Calculated properties

* BiGaSO6 (space group P312): PET-OMat-S (machine-learned potential) single-crystal elastic constant C44 70.76 GPa, Poisson's ratio (Voigt–Reuss–Hill average) 0.303, aggregate compressional wave velocity V_P 6.192 km s⁻¹, polycrystalline transverse sound velocity 3.290 km s⁻¹, Θ_D (elastic) 483.0 K
* Ca3Se2Te (space group P-3m1): PET-OMAD-S (machine-learned potential) single-crystal elastic constant C44 37.50 GPa, Poisson's ratio (Voigt–Reuss–Hill average) 0.228, aggregate compressional wave velocity V_P 4.531 km s⁻¹, polycrystalline transverse sound velocity 2.689 km s⁻¹, Θ_D (elastic) 295.1 K
* In6PAs3Sb2 (space group P3m1): DFT-PBEsol single-crystal elastic constant C44 19.55 GPa, Poisson's ratio (Voigt–Reuss–Hill average) 0.305, empirically estimated Vickers hardness 3.461 GPa, aggregate compressional wave velocity V_P 3.848 km s⁻¹, polycrystalline transverse sound velocity 2.037 km s⁻¹, Θ_D (elastic) 218.7 K
* Al2Mg2S3Te2 (space group P-3m1): MACE-MPA-0+D3(BJ) (machine-learned potential) single-crystal elastic constant C44 10.67 GPa, Poisson's ratio (Voigt–Reuss–Hill average) 0.294